First-principles data

[r²SCAN+rVV10//rev-vdW-DF2] CHCHCHC(ads) → CCHCHC(ads) + H(ads) on the Rh(100) surface (remark: the same calculation in rev-vdW-DF2 missed its lab check): activation barrier relative to the adsorbed reactant = 0.28 eV